First-principles data

Calculations on a Li dopant on a Cu site (LiCu) in trigonal NiCuAl3 (space group P-3m1) (sublattice concentration 1/6) with LDA yield a density of states within about 0.4 eV of the Fermi level of 0.208 states/eV per atom.